| Compound | Space group | Theory | Remark | Bulk over shear modulus | Longitudinal sound speed [km/s] | Transverse sound speed [km/s] | Mean sound speed [km/s] | Debye temperature [K] | Minimum lattice thermal conductivity [W/(m K)] |
|---|---|---|---|---|---|---|---|---|---|
| tetragonal Ir4PdIn5 | P4/mmm | r2SCAN | metallic, and in good metals electrons carry most of the heat | 2.73 | 4.36 | 2.16 | 2.43 | 281 | 0.73 |
| SrNi4In2 | I4/mcm | r2SCAN | metallic, and in good metals electrons carry most of the heat | 2.53 | 4.20 | 2.14 | 2.40 | 275 | 0.70 |
| trigonal Sr3OS2 | P-3m1 | r2SCAN | - | 1.75 | 5.17 | 2.94 | 3.27 | 339 | 0.74 |
| orthorhombic ZrSnSeS3 | Pmn21 | r²SCAN+rVV10 | - | 1.78 | 3.65 | 2.07 | 2.30 | 237 | 0.52 |